DFT results

| crystal | case | method | remark | result |
|---|---|---|---|---|
| Si$_{3}$Ge (P-4m2) with a substitutional Pb concentration of 3.8×10²⁰/cm³ (3.12% of Ge lattice sites) | ordered alloy, periodic array of neutral dopants, at the undoped r2SCAN lattice, no spin-orbit coupling | r2SCAN meta-GGA | not checked against measurements | ΔE$_{V}$ on doping (host-core aligned) 0.033 eV; fraction of spectral weight preserved at the valence band edge 97 %; lead character of the valence band edge 2.7 %; CBM shift upon doping, with host-core alignment -0.023 eV; unfolded weight at the conduction band edge E$_{c}$ 99 %; atom-projected weight of Pb at the conduction band edge E$_{C}$ 2.4 % |
| Tl-substituted beta-Ga$_{2}$O$_{3}$ (C2/m, Ga-site fraction 1.67%, dopant concentration 6.3×10²⁰ cm⁻³) | periodic array of neutral dopants, site beside 6 O, at the undoped r2SCAN lattice, site symmetry m, no spin-orbit coupling | r2SCAN meta-GGA | not checked against measurements; another form is close in energy, and other methods may prefer it | ΔE$_{V}$ on doping (host-core aligned) -0.006 eV; fraction of spectral weight preserved at the valence band edge 98 %; thallium character of the valence band edge 1.2 %; CBM shift upon doping, with host-core alignment -0.071 eV; unfolded weight at the conduction band edge E$_{c}$ 97 %; atom-projected weight of Tl at the conduction band edge E$_{C}$ 5.0 % |
| Se-doped SiGe (F-43m, 7.3×10²⁰ cm⁻³, 3.12% of Si sites substituted) | ordered alloy, periodic array of neutral dopants, at the undoped r2SCAN lattice, site symmetry -43m, no spin-orbit coupling | HSE06 on r2SCAN geometries | not checked against measurements; its carriers are neither clearly free nor bound | ΔE$_{V}$ on doping (host-core aligned) -0.095 eV; fraction of spectral weight preserved at the valence band edge 97 %; selenium character of the valence band edge 2.0 % |
| C-doped AlSb (F-43m, 5.4×10²⁰ cm⁻³, 3.12% of Sb sites substituted) | periodic array of neutral dopants, at the undoped r2SCAN+rVV10 lattice, no spin-orbit coupling | LAK on r2SCAN geometries | not checked against measurements | ΔE$_{V}$ on doping (host-core aligned) 0.057 eV; fraction of spectral weight preserved at the valence band edge 95 %; carbon character of the valence band edge 0.9 % |
| diamond-structure Si (Fd-3m) in which S replaces 1.56% of the atoms (N_S = 7.7×10²⁰ cm⁻³) | periodic array of neutral dopants, at the undoped r2SCAN lattice, no spin-orbit coupling | LAK on r2SCAN geometries | not checked against measurements; its carriers are neither clearly free nor bound | ΔE$_{V}$ on doping (host-core aligned) -0.094 eV; fraction of spectral weight preserved at the valence band edge 96 %; sulfur character of the valence band edge 1.5 % |
| In-site-doped In$_{2}$O$_{3}$ (Ia-3) with [B]/([B] + [In]) = 3.12% (9.5×10²⁰ cm⁻³) | periodic array of neutral dopants, site beside 6 O, at the undoped r2SCAN lattice, site symmetry 1, no spin-orbit coupling | r2SCAN meta-GGA | not checked against measurements; another form is close in energy, and other methods may prefer it | ΔE$_{V}$ on doping (host-core aligned) 0.017 eV; fraction of spectral weight preserved at the valence band edge 78 %; boron character of the valence band edge 0.0 %; CBM shift upon doping, with host-core alignment 0.033 eV; unfolded weight at the conduction band edge E$_{c}$ 94 %; atom-projected weight of B at the conduction band edge E$_{C}$ 0.3 % |
| CdTe (F-43m) with Li on 3.12% of the Cd sites (4.5×10²⁰ cm⁻³) | periodic array of neutral dopants, at the undoped r2SCAN+rVV10 lattice, no spin-orbit coupling | r2SCAN meta-GGA | not checked against measurements | ΔE$_{V}$ on doping (host-core aligned) 0.027 eV; fraction of spectral weight preserved at the valence band edge 99 %; lithium character of the valence band edge 0.2 %; CBM shift upon doping, with host-core alignment 0.091 eV; unfolded weight at the conduction band edge E$_{c}$ 97 %; atom-projected weight of Li at the conduction band edge E$_{C}$ 0.3 % |
| GaSb (F-43m) with Ge on 6.25% of the Sb sites (1.1×10²¹ cm⁻³) | periodic array of neutral dopants, at the undoped r2SCAN+rVV10 lattice, no spin-orbit coupling | LAK on r2SCAN geometries | not checked against measurements | ΔE$_{V}$ on doping (host-core aligned) 0.108 eV; fraction of spectral weight preserved at the valence band edge 99 %; germanium character of the valence band edge 4.1 %; CBM shift upon doping, with host-core alignment 0.037 eV; unfolded weight at the conduction band edge E$_{c}$ 99 %; atom-projected weight of Ge at the conduction band edge E$_{C}$ 3.0 % |
| Si$_{3}$Ge (P-4m2) with a substitutional Bi concentration of 3.8×10²⁰/cm³ (1.04% of Si lattice sites) | ordered alloy, periodic array of neutral dopants, site beside 2 Si and 2 Ge, at the undoped r2SCAN lattice, site symmetry mm2, no spin-orbit coupling | HSE06 on r2SCAN geometries | not checked against measurements; another form is close in energy, and other methods may prefer it | ΔE$_{V}$ on doping (host-core aligned) -0.012 eV; fraction of spectral weight preserved at the valence band edge 99 %; bismuth character of the valence band edge 1.4 %; CBM shift upon doping, with host-core alignment -0.040 eV; unfolded weight at the conduction band edge E$_{c}$ 99 %; atom-projected weight of Bi at the conduction band edge E$_{C}$ 0.9 % |
| Zn$_{2}$SnO$_{4}$ (P$_{4122}$) with 12.5% of the Zn sites occupied by Hf (3.1×10²¹ cm⁻³) | periodic array of neutral dopants, site beside 6 O, at the undoped r2SCAN lattice, site symmetry 1, no spin-orbit coupling | LAK on r2SCAN geometries | not checked against measurements; another form is close in energy, and other methods may prefer it | ΔE$_{V}$ on doping (host-core aligned) -0.075 eV; fraction of spectral weight preserved at the valence band edge 64 %; hafnium character of the valence band edge 0.4 % |
| 4H-SiC (P63mc) with Mn on 6.25% of the Si sites (3.0×10²¹ cm⁻³) | periodic array of neutral dopants, site beside 4 C (quasi-cubic), at the undoped r2SCAN lattice, site symmetry 3m, no spin-orbit coupling | LAK on r2SCAN geometries | not checked against measurements; another form is close in energy, and other methods may prefer it | ΔE$_{V}$ on doping (host-core aligned) -0.172 eV; fraction of spectral weight preserved at the valence band edge 75 %; manganese character of the valence band edge 1.6 %; exchange splitting of the valence band maximum (minority minus majority spin) 0.011 eV |
| CdTe (F-43m) with P on 6.25% of the Te sites (9.0×10²⁰ cm⁻³) | periodic array of neutral dopants, at the undoped r2SCAN+rVV10 lattice, no spin-orbit coupling | LAK on r2SCAN geometries | not checked against measurements | ΔE$_{V}$ on doping (host-core aligned) 0.081 eV; fraction of spectral weight preserved at the valence band edge 96 %; phosphorus character of the valence band edge 6.7 %; CBM shift upon doping, with host-core alignment 0.033 eV; unfolded weight at the conduction band edge E$_{c}$ 99 %; atom-projected weight of P at the conduction band edge E$_{C}$ 3.1 % |
| diamond-structure Ge (Fd-3m) in which Se replaces 1.56% of the atoms (N_Se = 6.8×10²⁰ cm⁻³) | periodic array of neutral dopants, at the undoped r2SCAN lattice, no spin-orbit coupling, conduction band edge taken at L | TASK on r2SCAN geometries | not checked against measurements; its carriers are neither clearly free nor bound | ΔE$_{V}$ on doping (host-core aligned) -0.112 eV; fraction of spectral weight preserved at the valence band edge 96 %; selenium character of the valence band edge 2.0 %; CBM shift upon doping, with host-core alignment -0.133 eV; unfolded weight at the conduction band edge E$_{c}$ 93 %; atom-projected weight of Se at the conduction band edge E$_{C}$ 1.9 % |
| Cl-doped α-Ga$_{2}$O$_{3}$ (space group R-3c), 1.04% Cl on the O sublattice, 6.5×10²⁰ cm⁻³ | periodic array of neutral dopants, at the undoped r2SCAN lattice, no spin-orbit coupling | LAK on r2SCAN geometries | not checked against measurements | ΔE$_{V}$ on doping (host-core aligned) -0.013 eV; fraction of spectral weight preserved at the valence band edge 98 %; chlorine character of the valence band edge 0.6 %; CBM shift upon doping, with host-core alignment 0.006 eV; unfolded weight at the conduction band edge E$_{c}$ 99 %; atom-projected weight of Cl at the conduction band edge E$_{C}$ 0.5 % |
| cubic BN (F-43m) with O on 1.56% of the N sites (1.3×10²¹ cm⁻³) | periodic array of neutral dopants, at the undoped r2SCAN lattice, no spin-orbit coupling | TASK on r2SCAN geometries | not checked against measurements | ΔE$_{V}$ on doping (host-core aligned) -0.056 eV; fraction of spectral weight preserved at the valence band edge 98 %; oxygen character of the valence band edge 0.6 %; CBM shift upon doping, with host-core alignment -0.108 eV; unfolded weight at the conduction band edge E$_{c}$ 98 %; atom-projected weight of O at the conduction band edge E$_{C}$ 1.8 % |
| Ca-doped GaSb (F-43m, 5.5×10²⁰ cm⁻³, 3.12% of Ga sites substituted) | periodic array of neutral dopants, at the undoped r2SCAN+rVV10 lattice, site symmetry 3m, no spin-orbit coupling | r2SCAN meta-GGA | not checked against measurements; another form is close in energy, and other methods may prefer it | ΔE$_{V}$ on doping (host-core aligned) 0.112 eV; fraction of spectral weight preserved at the valence band edge 89 %; calcium character of the valence band edge 0.6 %; CBM shift upon doping, with host-core alignment 0.092 eV; unfolded weight at the conduction band edge E$_{c}$ 88 %; atom-projected weight of Ca at the conduction band edge E$_{C}$ 0.1 % |
| ZnO (space group P63mc) doped with 1.2×10²¹ cm⁻³ V (2.78% of the Zn sublattice) | periodic array of neutral dopants, at the undoped r2SCAN lattice, no spin-orbit coupling | LAK on r2SCAN geometries | not checked against measurements | ΔE$_{V}$ on doping (host-core aligned) -0.033 eV; fraction of spectral weight preserved at the valence band edge 87 %; vanadium character of the valence band edge 0.2 %; exchange splitting of the valence band maximum (minority minus majority spin) 0.003 eV; CBM shift upon doping, with host-core alignment 0.011 eV; unfolded weight at the conduction band edge E$_{c}$ 99 % |
| anatase TiO2 (I41/amd) with F on 3.12% of the O sites (1.8×10²¹ cm⁻³) | periodic array of neutral dopants, at the undoped r2SCAN lattice, no spin-orbit coupling | r2SCAN meta-GGA | not checked against measurements | ΔE$_{V}$ on doping (host-core aligned) -0.095 eV; fraction of spectral weight preserved at the valence band edge 95 %; fluorine character of the valence band edge 0.1 %; CBM shift upon doping, with host-core alignment 0.043 eV; unfolded weight at the conduction band edge E$_{c}$ 98 %; atom-projected weight of F at the conduction band edge E$_{C}$ 0.0 % |
| diamond-structure Ge (Fd-3m) in which O replaces 1.56% of the atoms (N_O = 6.8×10²⁰ cm⁻³) | periodic array of neutral dopants, at the undoped r2SCAN lattice, site symmetry mm2, no spin-orbit coupling, conduction band edge taken at L | HSE06 on r2SCAN geometries | not checked against measurements; another form is close in energy, and other methods may prefer it | ΔE$_{V}$ on doping (host-core aligned) -0.132 eV; fraction of spectral weight preserved at the valence band edge 75 %; oxygen character of the valence band edge 1.2 %; CBM shift upon doping, with host-core alignment 0.056 eV; unfolded weight at the conduction band edge E$_{c}$ 81 %; atom-projected weight of O at the conduction band edge E$_{C}$ 0.3 % |
| SiGe (F-43m) with S on 3.12% of the Ge sites (7.3×10²⁰ cm⁻³) | ordered alloy, periodic array of neutral dopants, at the undoped r2SCAN lattice, site symmetry -43m, no spin-orbit coupling | LAK on r2SCAN geometries | not checked against measurements; another form is close in energy, and other methods may prefer it; its carriers are neither clearly free nor bound | ΔE$_{V}$ on doping (host-core aligned) -0.099 eV; fraction of spectral weight preserved at the valence band edge 96 %; sulfur character of the valence band edge 1.4 % |
| GaN (P63mc) with Sn on 1.39% of the N sites (6.1×10²⁰ cm⁻³) | periodic array of neutral dopants, at the undoped r2SCAN lattice, no spin-orbit coupling | r2SCAN meta-GGA | not checked against measurements | ΔE$_{V}$ on doping (host-core aligned) -0.055 eV; fraction of spectral weight preserved at the valence band edge 82 %; tin character of the valence band edge 0.5 %; exchange splitting of the valence band maximum (minority minus majority spin) 0.007 eV; CBM shift upon doping, with host-core alignment 0.041 eV; unfolded weight at the conduction band edge E$_{c}$ 95 % |
| 2H-MoSe2 (P63/mmc) with O on 1% of the Se sites (3.2×10²⁰ cm⁻³) | bulk layered crystal, periodic array of neutral dopants, at the undoped r2SCAN+rVV10 lattice, no spin-orbit coupling | r2SCAN on r2SCAN+rVV10 geometries | not checked against measurements | ΔE$_{V}$ on doping (host-core aligned) 0.020 eV; fraction of spectral weight preserved at the valence band edge 98 %; oxygen character of the valence band edge 0.7 %; CBM shift upon doping, with host-core alignment 0.016 eV; unfolded weight at the conduction band edge E$_{c}$ 96 %; atom-projected weight of O at the conduction band edge E$_{C}$ 0.1 % |
| 4H-SiC:Pb (P63mc, [Pb] = 3.0×10²¹ cm⁻³, 6.25% of C sites) | periodic array of neutral dopants, site beside 4 Si (hexagonal), at the undoped r2SCAN lattice, site symmetry 3m, no spin-orbit coupling | TASK on r2SCAN geometries | not checked against measurements; the structure may be peculiar to so small a cell; another form is close in energy, and other methods may prefer it; the doped cell is a semimetal | ΔE$_{V}$ on doping (host-core aligned) -0.351 eV; fraction of spectral weight preserved at the valence band edge 70 %; lead character of the valence band edge 0.4 % |
| InSb (F-43m) with Hg on 3.12% of the In sites (4.5×10²⁰ cm⁻³) | periodic array of neutral dopants, at the undoped r2SCAN+rVV10 lattice, no spin-orbit coupling | LAK on r2SCAN geometries | not checked against measurements | ΔE$_{V}$ on doping (host-core aligned) 0.090 eV; fraction of spectral weight preserved at the valence band edge 96 %; mercury character of the valence band edge 2.0 %; CBM shift upon doping, with host-core alignment 0.025 eV; unfolded weight at the conduction band edge E$_{c}$ 100 %; atom-projected weight of Hg at the conduction band edge E$_{C}$ 1.3 % |
| Mg-doped AlP (F-43m, 6.25% of Al sites substituted, 1.5×10²¹ cm⁻³) | periodic array of neutral dopants, at the undoped r2SCAN lattice, no spin-orbit coupling | r2SCAN meta-GGA | not checked against measurements | ΔE$_{V}$ on doping (host-core aligned) 0.120 eV; fraction of spectral weight preserved at the valence band edge 90 %; magnesium character of the valence band edge 1.2 %; CBM shift upon doping, with host-core alignment 0.091 eV; unfolded weight at the conduction band edge E$_{c}$ 99 %; atom-projected weight of Mg at the conduction band edge E$_{C}$ 1.0 % |
| γ-InSe (R3m) with Si on 2% of the In sites (3.4×10²⁰ cm⁻³) | bulk layered crystal, periodic array of neutral dopants, site beside 3 Se and 1 In (in its layer's lower half, along z), at the undoped r2SCAN+rVV10 lattice, site symmetry 3m, no spin-orbit coupling | TASK on r2SCAN+rVV10 geometries | not checked against measurements; another form is close in energy, and other methods may prefer it | ΔE$_{V}$ on doping (host-core aligned) -0.036 eV; fraction of spectral weight preserved at the valence band edge 98 %; silicon character of the valence band edge 0.2 %; CBM shift upon doping, with host-core alignment -0.065 eV; unfolded weight at the conduction band edge E$_{c}$ 97 %; atom-projected weight of Si at the conduction band edge E$_{C}$ 1.4 % |
| diamond (Fd-3m) with Te_C defects at a concentration of 5.5×10²¹ cm⁻³ (site fraction 3.12%) | periodic array of neutral dopants, at the undoped r2SCAN lattice, site symmetry 3m, no spin-orbit coupling | TASK on r2SCAN geometries | not checked against measurements; another form is close in energy, and other methods may prefer it; its carriers are neither clearly free nor bound | ΔE$_{V}$ on doping (host-core aligned) 0.125 eV; fraction of spectral weight preserved at the valence band edge 84 %; tellurium character of the valence band edge 10 % |
| Be-doped GaP (F-43m, 3.9×10²⁰ cm⁻³, 1.56% of Ga sites substituted) | periodic array of neutral dopants, at the undoped r2SCAN lattice, no spin-orbit coupling | TASK on r2SCAN geometries | not checked against measurements | ΔE$_{V}$ on doping (host-core aligned) 0.040 eV; fraction of spectral weight preserved at the valence band edge 99 %; beryllium character of the valence band edge 0.4 %; CBM shift upon doping, with host-core alignment 0.030 eV; unfolded weight at the conduction band edge E$_{c}$ 99 %; atom-projected weight of Be at the conduction band edge E$_{C}$ 0.2 % |
| InGaZnO4 (R3m) with B on 11.1% of the In sites (1.4×10²¹ cm⁻³) | crystal with Ga and Zn in separate layers, periodic array of neutral dopants, at the undoped r2SCAN lattice, site symmetry m, no spin-orbit coupling | r2SCAN meta-GGA | not checked against measurements; another form is close in energy, and other methods may prefer it | ΔE$_{V}$ on doping (host-core aligned) 0.033 eV; fraction of spectral weight preserved at the valence band edge 96 %; boron character of the valence band edge 0.0 %; CBM shift upon doping, with host-core alignment -0.016 eV; unfolded weight at the conduction band edge E$_{c}$ 94 %; atom-projected weight of B at the conduction band edge E$_{C}$ 0.7 % |
| ZnSe (F-43m) with P on 3.12% of the Se sites (6.9×10²⁰ cm⁻³) | periodic array of neutral dopants, at the undoped r2SCAN lattice, no spin-orbit coupling | LAK on r2SCAN geometries | not checked against measurements | ΔE$_{V}$ on doping (host-core aligned) 0.132 eV; fraction of spectral weight preserved at the valence band edge 89 %; phosphorus character of the valence band edge 9.2 %; CBM shift upon doping, with host-core alignment 0.080 eV; unfolded weight at the conduction band edge E$_{c}$ 99 %; atom-projected weight of P at the conduction band edge E$_{C}$ 1.3 % |
| Sb-doped CdTe (F-43m, 4.5×10²⁰ cm⁻³, 3.12% of Te sites substituted) | periodic array of neutral dopants, at the undoped r2SCAN+rVV10 lattice, no spin-orbit coupling | HSE06 on r2SCAN geometries | not checked against measurements | ΔE$_{V}$ on doping (host-core aligned) 0.167 eV; fraction of spectral weight preserved at the valence band edge 82 %; antimony character of the valence band edge 15 %; CBM shift upon doping, with host-core alignment 0.055 eV; unfolded weight at the conduction band edge E$_{c}$ 99 %; atom-projected weight of Sb at the conduction band edge E$_{C}$ 1.6 % |
| InAlP$_{2}$ (P-4m2) with a substitutional Ge concentration of 3.4×10²⁰/cm³ (3.12% of In lattice sites) | ordered alloy, periodic array of neutral dopants, at the undoped r2SCAN lattice, no spin-orbit coupling | r2SCAN meta-GGA | not checked against measurements | ΔE$_{V}$ on doping (host-core aligned) -0.012 eV; fraction of spectral weight preserved at the valence band edge 99 %; germanium character of the valence band edge 0.1 %; exchange splitting of the valence band maximum (minority minus majority spin) 0.005 eV; CBM shift upon doping, with host-core alignment -0.031 eV; unfolded weight at the conduction band edge E$_{c}$ 97 % |